First-principles data

We ran DD-RSH-CAM with spin-orbit coupling on BaI2 [Pmn21] and found that its calculated energy band gap is 5.54 eV.

When r-BS [R-3m] is calculated with r²SCAN, the V/N is 14.5 Å³ per atom.

We ran r²SCAN+rVV10 on tetragonal ZrCuSiP [P4/nmm] and found that its ρ$_{calc}$ is 5.88 g/cm3, its energy above the convex hull of competing phases is 8 meV atom⁻¹, its cohesive energy of the solid is 5.43 eV per atom and its N(E$_F$) is 0.14 per eV per atom.

When rhombohedral BaSr$_3$N$_2$Cl$_2$ [R3m] is calculated with r²SCAN, the high-frequency dielectric constant is 4.50.

When NaNbMoO6 [R3] is calculated with r²SCAN, the E$_f$ is -2.42 eV per atom.

We ran r²SCAN+rVV10 with independent particles and HSE06's gap, at long wavelengths on orthorhombic CsZnPSe$_4$ [I222] and found that its long-wavelength birefringence in the independent-particle approximation is 0.186 and its zero-frequency IPA refractive index n(0) is 2.13.

We ran r²SCAN on half-Heusler LiAlSi and found that its electron effective mass is 0.27 m0.

We ran r²SCAN, of the electrons alone on KCuI2 [I4/mcm] and found that its birefringence magnitude is 0.166 and its refractive index n is 2.070.

We ran r²SCAN on monoclinic KAg$_3$Nb$_4$O$_{12}$ [Pm] and found that its calculated energy band gap is 2.20 eV.

We ran HSE06 on rhombohedral ZnBeSi$_2$O$_6$ [R$\bar{3}$] and found that its calculated direct band gap is 6.14 eV.

When tetragonal CsLuF$_4$ [P4/nmm] is calculated with r²SCAN, the E$_f$ is -3.90 eV per atom.

We ran r²SCAN on tetragonal YbCu$_2$Si$_2$ [I4/mmm] and found that its lowest principal value of ρ$_e$-ph at 300 K from the r2SCAN functional is 7.30 micro-ohm cm, its resistivity ratio of the least conductive to the most conductive direction at the r2SCAN level is 1.24, its electron-phonon resistivity at 77 K in the Ziman approximation is 1.16 micro-ohm cm, its r2SCAN relative temperature coefficient of the electron-phonon resistivity, d(ln ρ)/dT, at 300 K is 0.385 % per K, its Drude relaxation time at 300 K (r2SCAN) is 26.1 fs and its ħω_p (r²SCAN) is 4.73 eV.

We ran HSE06 on hexagonal RbZnP [P6$_3$/mmc] and found that its calculated direct band gap is 1.42 eV.

When rhombohedral Mg$_2$PI [R$\bar{3}$m] is calculated with HSE06, the calculated direct band gap is 3.48 eV.

When hexagonal BaVSe$_3$ is calculated with r²SCAN, the maximum local magnetic moment is 1.45 μ_B, the μ_0M_s is 0.09 T, the magnitude of the spin polarization at the Fermi level is 89 % and the FM stabilisation energy against the most favourable competing order is 29 meV per magnetic atom.

When tetragonal Na$_2$MgP [P4/nmm] is calculated with PBEsol, the total magnetic moment per atom is 0.00 μ_B/atom.